crystal	system	functional	remark	result
wurtzite AlN with B on 8.33% of the cation sites and Y on 8.33% of the cation sites	stress-free, one quasi-random Al40B4Y4N48 cell	r2SCAN+rVV10	-	volume/cation 21.10 Å^3; lattice constant ratio (c/a) 1.577; u_avg (wurtzite internal parameter) 0.3828
wurtzite GaN in which Mg replaces 12.5% of the cations and 4.17% of the N sites are left vacant for charge compensation	stress-free, one quasi-random Ga42Mg6N46 cell, uniform polarization reversal through the layered hexagonal structure	r2SCAN+rVV10	-	cell volume per cation at the saddle point 22.34 Å^3; axial ratio c/a of the saddle-point configuration 1.368; theoretical band gap Eg (at the transition state) 0.31 eV
tetragonal (P42/nmc) HfO2 with Ca on 3.12% of the cation sites and compensating vacancies on 1.56% of the O sites	clamped to the polar phase's (111) plane at -1% biaxial strain, in its own lowest orientation, one quasi-random Hf31CaO63 cell	r2SCAN+rVV10	the tetragonal cell is distorted, and is tetragonal only on average	volume/cation 33.06 Å^3; average biaxial film stress σf (compressive negative) -1.2 GPa
antipolar o-HfO₂ (Pbca) with Ti substituted at 6.25% of the cation sites	clamped to the polar phase's (001) plane at -3% biaxial strain, in its own lowest orientation, one quasi-random Hf30Ti2O64 cell	r2SCAN+rVV10	-	volume/cation 32.19 Å^3; average biaxial film stress σf (compressive negative) -3.5 GPa
antipolar Pbca phase of HfO₂ with Nd substituted on 18.8% of the cation sites and 4.69% of the O sites vacant for charge compensation	stress-free, one quasi-random Hf26Nd6O61 cell	r2SCAN+rVV10	the antipolar phase is strongly distorted	volume/cation 34.66 Å^3
orthorhombic HfO₂ (space group Pbca, antipolar)	clamped to the polar phase's (001) plane at 0% biaxial strain, in its own lowest orientation	r2SCAN+rVV10	-	volume/cation 32.79 Å^3; average biaxial film stress σf (compressive negative) -0.7 GPa
polar orthorhombic (Pca21) Hf₀.₅Zr₀.₅O₂ with Ge on 6.25% of the cation sites	(111) film at +2% biaxial strain, one quasi-random Hf15Zr15Ge2O64 cell, uniform polarization reversal with oxygen crossing the cation planes, through Pbcm	r2SCAN+rVV10	-	cell volume per cation at the saddle point 33.54 Å^3; theoretical band gap Eg (at the transition state) 4.05 eV
polar Pca2₁ phase of Hf₀.₅Zr₀.₅O₂ with 6.25 cat.% Gd and compensating vacancies on 1.56% of O sites	(111) film at 0% biaxial strain, one quasi-random Hf15Zr15Gd2O63 cell	r2SCAN+rVV10	-	volume/cation 33.96 Å^3; mean polar off-site displacement of the anion sublattice from fluorite 0.273 Å; average biaxial film stress σf (compressive negative) 0.2 GPa
Ga₀.₇₅Sc₀.₂₅N (wurtzite), In content 8.33% of cation sites	stress-free, one quasi-random Ga32Sc12In4N48 cell, lowest unconstrained path found for polarization reversal in 48 formula units	r2SCAN+rVV10	-	cell volume per cation at the saddle point 25.10 Å^3; axial ratio c/a of the saddle-point configuration 1.593; theoretical band gap Eg (at the transition state) 2.31 eV
yttrium-substituted tetragonal HfO₂ (P42/nmc) with a cation doping level of 6.25%, a compensating vacancy concentration of 1.56% of O sites and sequential dopant filling of adjacent cation layers parallel to (010) of the ferroelectric phase	stress-free, Hf30Y2O63 cell	r2SCAN+rVV10	the tetragonal cell is distorted, and is tetragonal only on average	volume/cation 33.27 Å^3
Al₀.₈₃Sc₀.₁₇N (wurtzite), Gd content 8.33% of cation sites	stress-free, one quasi-random Al36Sc8Gd4N48 cell, uniform polarization reversal through the layered hexagonal structure	r2SCAN+rVV10	4f levels left out	cell volume per cation at the saddle point 21.98 Å^3; axial ratio c/a of the saddle-point configuration 1.270; theoretical band gap Eg (at the transition state) 2.04 eV
polar orthorhombic (Pca21) Hf₀.₅Zr₀.₅O₂ with Ce on 6.25% of the cation sites	(111) film at -1% biaxial strain, one quasi-random Hf15Zr15Ce2O64 cell, lowest unconstrained path found for polarization reversal in 32 formula units	r2SCAN+rVV10	-	cell volume per cation at the saddle point 33.84 Å^3; theoretical band gap Eg (at the transition state) 2.60 eV
polar orthorhombic (Pca21) HfO2 with Sn on 6.25% of the cation sites and uncompensated vacancies on 3.12% of the O sites	stress-free, one quasi-random Hf30Sn2O62 cell	r2SCAN+rVV10	-	volume/cation 33.23 Å^3; mean polar off-site displacement of the anion sublattice from fluorite 0.276 Å
polar Pca2₁ phase of Hf₀.₅Zr₀.₅O₂ with 6.25 cat.% Ga and compensating vacancies on 1.56% of O sites	(001) film at -2% biaxial strain, one quasi-random Hf15Zr15Ga2O63 cell, uniform polarization reversal with the polar and spacer layers swapping roles	r2SCAN+rVV10	-	cell volume per cation at the saddle point 32.43 Å^3; theoretical band gap Eg (at the transition state) 4.06 eV
Al₀.₆₇Sc₀.₃₃N (wurtzite), Y content 16.7% of cation sites	(0001) film at -2% biaxial strain, one quasi-random Al24Sc16Y8N48 cell	r2SCAN+rVV10	-	volume/cation 24.84 Å^3; lattice constant ratio (c/a) 1.545; u_avg (wurtzite internal parameter) 0.3948; average biaxial film stress σf (compressive negative) -4.4 GPa
polar orthorhombic (Pca21) ZrO₂ with Ce on 6.25% of the cation sites	(111) film at -2% biaxial strain, one quasi-random Zr30Ce2O64 cell, uniform polarization reversal with oxygen crossing the cation planes, through Pbcm	r2SCAN+rVV10	-	cell volume per cation at the saddle point 33.02 Å^3; theoretical band gap Eg (at the transition state) 2.47 eV
Mo-substituted orthorhombic Pca2_1 HfO₂ (Mo on 12.5% of cation sites) compensated by vacancies on 6.25% of cation sites	stress-free, one quasi-random Hf26Mo4O64 cell, uniform polarization reversal through the tetragonal structure	r2SCAN+rVV10	the tetragonal structure is distorted	cell volume per cation at the saddle point 33.23 Å^3; theoretical band gap Eg (at the transition state) 2.09 eV
polar orthorhombic (Pca21) HfO2 with Al on 6.25% of the cation sites and compensating vacancies on 1.56% of the O sites	clamped to the polar phase's (001) plane at -2% biaxial strain, in its own lowest orientation, one quasi-random Hf30Al2O63 cell	r2SCAN+rVV10	-	volume/cation 32.84 Å^3; average biaxial film stress σf (compressive negative) -0.3 GPa
Al₀.₆₇Sc₀.₃₃N (wurtzite), Lu content 16.7% of cation sites	stress-free, one quasi-random Al24Sc16Lu8N48 cell, lowest unconstrained path found for polarization reversal in 48 formula units	r2SCAN+rVV10	-	cell volume per cation at the saddle point 24.41 Å^3; axial ratio c/a of the saddle-point configuration 1.371; theoretical band gap Eg (at the transition state) 2.01 eV
planar-constrained hexagonal h-AlN with 25% of the cations replaced by Mg and 12.5% by Ta	clamped to the wurtzite phase's (0001) plane at -1% biaxial strain, one quasi-random Al30Mg12Ta6N48 cell	r2SCAN+rVV10	-	volume/cation 19.85 Å^3; lattice constant ratio (c/a) 1.419; average biaxial film stress σf (compressive negative) -33.4 GPa
tetragonal (P42/nmc) Hf0.75Zr0.25O2 with Al on 12.5% of the cation sites and compensating vacancies on 3.12% of the O sites	stress-free, one quasi-random Hf21Zr7Al4O62 cell	r2SCAN+rVV10	the tetragonal cell is distorted, and is tetragonal only on average	volume/cation 32.79 Å^3
O-deficient, Er-doped monoclinic ZrO₂ (P21/c), 6.25% of cation sites holding Er and 1.56% of O sites empty for charge neutrality	clamped to the polar phase's (111) plane at +2% biaxial strain, in its own lowest orientation, one quasi-random Zr30Er2O63 cell	r2SCAN+rVV10	-	volume/cation 34.29 Å^3; average biaxial film stress σf (compressive negative) -2.2 GPa
AlN (wurtzite), B content 12.5% of cation sites	stress-free, one quasi-random Al42B6N48 cell	r2SCAN+rVV10	-	volume/cation 19.51 Å^3; lattice constant ratio (c/a) 1.605; u_avg (wurtzite internal parameter) 0.3811
B3-type Al₀.₆₇Sc₀.₃₃N with Ga at 33.3% cation-site occupancy	stress-free, one quasi-random Sc16Al16Ga16N48 cell	r2SCAN+rVV10	-	volume/cation 23.90 Å^3
Gd/Nb co-substituted Pca2₁ HfO₂ (Gd on 3.12% of cation sites, Nb on 3.12% of cation sites)	stress-free, one quasi-random Hf30GdNbO64 cell	r2SCAN+rVV10	-	volume/cation 33.27 Å^3; mean polar off-site displacement of the anion sublattice from fluorite 0.287 Å
antipolar o-ZrO₂ (Pbca) with Te substituted at 3.12% of the cation sites	stress-free, one quasi-random Zr31TeO64 cell	r2SCAN+rVV10	-	volume/cation 33.82 Å^3
polar orthorhombic (Pca21) HfO2 with Lu on 6.25% of the cation sites and Nb on 6.25% of the cation sites	stress-free, one quasi-random Hf28Lu2Nb2O64 cell, uniform polarization reversal with the polar and spacer layers swapping roles	r2SCAN+rVV10	another path to the same state is lower	cell volume per cation at the saddle point 35.32 Å^3; theoretical band gap Eg (at the transition state) 3.94 eV
t-phase HfO₂ (space group P42/nmc) with 3.12 cation% In and 3.12 cation% Ta	stress-free, one quasi-random Hf30InTaO64 cell	r2SCAN+rVV10	-	volume/cation 33.09 Å^3
wurtzite AlN alloyed with Zn and Zr at 16.7% and 16.7% of the cation sites, respectively	(0001) film at +2% biaxial strain, one quasi-random Al32Zn8Zr8N48 cell	r2SCAN+rVV10	-	volume/cation 23.18 Å^3; lattice constant ratio (c/a) 1.511; u_avg (wurtzite internal parameter) 0.3965; average biaxial film stress σf (compressive negative) 6.4 GPa
HfO₂ in the tetragonal P42/nmc phase with 12.5% titanium substitution on the cation sublattice	clamped to the polar phase's (001) plane at +2% biaxial strain, in its own lowest orientation, one quasi-random Hf28Ti4O64 cell	r2SCAN+rVV10	the tetragonal cell is distorted, and is tetragonal only on average	volume/cation 33.65 Å^3; average biaxial film stress σf (compressive negative) 3.1 GPa
t-HfO₂ (P42/nmc) with 3.12% N on the anion sites and 1.56% compensating O vacancies (per O site)	stress-free, Hf32O61N2 cell	r2SCAN+rVV10	the tetragonal cell is distorted, and is tetragonal only on average; the atoms moved further after the cell was relaxed, which leaves some stress	volume/cation 32.89 Å^3
polar orthorhombic (Pca21) ZrO2 with Y on 6.25% of the cation sites, Ga on 6.25% of the cation sites and compensating vacancies on 3.12% of the O sites	stress-free, one quasi-random Zr28Y2Ga2O62 cell	r2SCAN+rVV10	-	volume/cation 34.00 Å^3; mean polar off-site displacement of the anion sublattice from fluorite 0.227 Å